r²SCAN+rVV10 gives orthorhombic ZnNd3O [Cmcm, orthorhombic] a shear modulus of 33 GPa and an E-modulus of 86 GPa.
r²SCAN+rVV10 predicts that orthorhombic In4Mg7La3 [Immm, orthorhombic] has a ρ of 4.73 g/cm³, a formation energy ΔEcp relative to the most competing phases of 36 meV/atom, an energy of cohesion of 2.94 eV/atom and a D(EF) of 0.40 per eV per atom.
r2SCAN meta-GGA gives triclinic SnHf3O8 [P1, triclinic] a high-frequency relative permittivity of 4.46, a lowest zone-center optical phonon frequency of 103 cm^-1 and a top of the phonon spectrum at Γ with the LO–TO correction applied of 781 cm^-1.
HSEsol gives BiSc7In8Se16 [C2/m] a ρ of 5.59 g/cm³ and a formation energy ΔEcp relative to the most competing phases of 80 meV/atom.